Calculated properties

DFT (PBEsol) gives Pt₂CuAl₄ (R3̄m) (wavelength: 800, thickness: 10) a b* component in CIE L*a*b* color space of -2, a CIELAB chroma of 18, a flat-surface solar absorptance of 30 %, a daylight transmittance at a film thickness of 10 nm of 53 %, a width of the photon-energy range with indefinite permittivity of 0.00 eV and an absolute reflectance anisotropy between polarizations at 800 nm of 0 points.
Meep, on r²SCAN with the gap of HSE06 predicts that SrPbTiSnS₆ (P2₁/m) has an extinction ratio of the wire-grid polariser at a wavelength of 248 nm of 45.1 dB and a TM transmittance of the wire-grid polarizer at 248 nm of 37 %.